Computed values

DFT-r2SCAN gives V_O–Y_La in hexagonal La2O3 (-2 charge state, on the 6-fold coordinated O site (O–La = 2.73 Å)) (remark: leaves out electrons in basins with no nucleus) an average Bader charge of 2 O atoms 2.3 Å from the defect center of -1.42 e, a Bader charge of one O atom 2.9 Å from the defect center of -1.47 e, a Bader charge of one La atom 3.0 Å from the defect center of 1.92 e, an average Bader charge of 2 La atoms 3.1 Å from the defect center of 1.92 e, a Bader charge of one La atom 3.2 Å from the defect center of 1.95 e and a mean Bader charge on the 2 O atoms in the lower-valued of 2 groups at 3.3 Å from the defect centre of -1.42 e.

DFT-r2SCAN predicts that Mg on Hf's site next to Sc on Hf's site in HfZrO4 (Pc) (polar orthorhombic phase, Hf and Zr in alternate (001) planes, charge -1) has a Bader charge of one O atom 2.9 Å from the defect center of -1.32 e, an average Bader charge of 2 O atoms 3.0 Å from the defect center of -1.38 e, a Bader charge of one O atom 3.1 Å from the defect center of -1.33 e, a Bader charge of one O atom 3.8 Å from the defect center of -1.37 e, an average Bader charge of 2 O atoms 4.0 Å from the defect center of -1.35 e and a Bader charge of one O atom 4.1 Å from the defect center of -1.33 e.

r2SCAN on r2SCAN+rVV10 geometries gives a surface O atom (bonded to Si, and to Ga of the adsorbate; 0.4 Å below the adsorbate-free surface's top heavy atom) beside the adsorbed product of the step O-GaEt2* + NH3 → O-GaEt(NH2)* + C2H6 (earlier: GaEt3 binds at O-H and loses Et as C2H6) on α-cristobalite SiO2(101) with 4.9 Q³ silanols/nm² (coverage 0.61 × 10¹⁴ cm⁻²) (remark: the product may have lower forms) a ground-state Bader charge of O of -1.50 e and a Q_Bader of O (final state, incl. core-hole charge) of -0.85 e.

DFT-r2SCAN predicts that Li_i–Ca_Ga in β-Ga2O3 (C2/m) (net charge 0, at the Ga lattice position having 6 O atoms 1.94 to 2.07 Å away) has a Bader charge of one O atom 4.4 Å from the defect center of -1.32 e.

r2SCAN on r2SCAN+rVV10 geometries gives a surface O atom (bonded to H and 2 Zr, and to Al of the adsorbate; level with the adsorbate-free surface's top heavy atom) beside the adsorbed product of the step O-H* + AlMe2(OiPr) → O-AlMe(OiPr)* + CH4 on hydroxylated monoclinic ZrO2(001), with 7.5 bridging OH per nm² (coverage 0.93 per nm²) (remark: the product may have lower forms) a ground-state Bader charge of O of -1.39 e and a Q_Bader of O (final state, incl. core-hole charge) of -1.04 e.

r2SCAN on r2SCAN+rVV10 geometries predicts that a surface O atom (bonded to 2 Hf, and to C of the adsorbate; 0.1 Å above the adsorbate-free surface's top heavy atom; O-Hf 2.17 to 2.30 Å, O-adsorbate C 1.31 Å) beside reacted hexafluorobutadiene (split into C4F4 (on Hf and O) and 2 × F (on Hf)) on bare monoclinic HfO2(001) (coverage 0.95 per nm²) (remark: the surface is metastable, as it has a lower form; other products may be lower) has a ground-state Bader charge of O of -1.28 e and a Q_Bader of O (final state, incl. core-hole charge) of -0.76 e.

r2SCAN on r2SCAN+rVV10 geometries predicts that an O atom (bonded to C, and to Al of the surface) of intact adsorbed acetylacetone (enol) on hydroxylated α-Al2O3(1-102) (4.1 terminal OH/nm², 4.1 bridging OH/nm²) (coverage 0.82 × 10¹⁴ cm⁻²) (remark: at best metastable, as a reacted form is lower) has a ground-state Bader charge of O of -1.31 e, a Q_Bader of O (final state, incl. core-hole charge) of -0.78 e and a ΔN_Bader of the adsorbate (core-hole state minus ground state, overestimates charge transfer) of 0.13.

DFT-r2SCAN gives Zn_In–Hf_In in bixbyite In2O3 (0 charge state, on two indium sites, one coordinated by 6 O at 2.13 to 2.23 Å and the other by 6 O at 2.18 Å) a Bader charge of one O atom 3.5 Å from the defect center of -1.28 e, a Bader charge of one O atom 3.6 Å from the defect center of -1.28 e, a Bader charge of one O atom 3.7 Å from the defect center of -1.33 e, an average Bader charge of 2 In atoms 4.3 Å from the defect center of 1.93 e and a Bader charge of one In atom 4.9 Å from the defect center of 1.93 e.

DFT-r2SCAN predicts that Pb_Mg in periclase (MgO) (charge +2, atom: O with 5 Mg at 2.12 to 2.17 Å and 1 Pb at 2.14 Å, 2.1 Å from the defect) has a ground-state Bader charge of O of -1.48 e and a change in O Bader charge relative to the perfect crystal of 0.19 e.